| crystal | case | theory | EA [eV] |
|---|---|---|---|
| cubic Ag2O(1 1 1) surface | 10.9 Å film | PBE+D3(BJ) | 4.53 |